Task: estimate the r²SCAN result for wurtzite-structure ZnS with 8.33% of its cation sites occupied by Cd (fully relaxed Zn44Cd4S48 supercell, one special quasi-random structure) (remark: not checked against measurements).
Answer: electromechanical coupling coefficient k_t² 0.3 %